Simulation summary

Crystal; Symmetry; Theory; Density of states within about 0.4 eV of the Fermi level [states/eV per atom]
MoHfGe2; Immm; LAK; 0.467
AlB5P6; Amm2; r²SCAN+D3(BJ); 0.050